[r²SCAN] Mo2Ta6Hf (No. 12): minimum distance between any two atoms = 2.731 Å
[GGA-PBEsol] AlFe3Y2 (10-10) surface (No. 194), t_film = 4.5 Å: surface energy γ = 1.4 J m⁻²
[GGA-PBEsol] Ni2TiZrGe2 (No. 160): C13 = 95.29 GPa, C33 = 274.8 GPa, C44 = 83.93 GPa, Poisson's ratio (Voigt–Reuss–Hill average) = 0.263, polycrystalline longitudinal elastic wave velocity vl = 6.161 km/s, transverse wave speed cT in a polycrystalline solid = 3.493 km/s
[r²SCAN] Ni3Cr (No. 194), Vac_Ni^0 center, Ni-rich case, periodic cell with 24 atoms: defect formation energy = 1.5 eV